Calculated properties

* wurtzite GaN (space group P63mc), Fe on Ga's site, charge -1, spin 2, about Cs symmetry, nucleus: Ga with 4 N at 1.91 to 1.96 Å, 3.17 Å from the atom with the most spin, mean of 2 alike: PBEsol on HSE06 geometries (remark: not a gapped ground state in this method) nuclear quadrupole coupling constant (NQCC) of gallium-69 -11.5 MHz, Voronoi atomic spin population ρ 0.011 electrons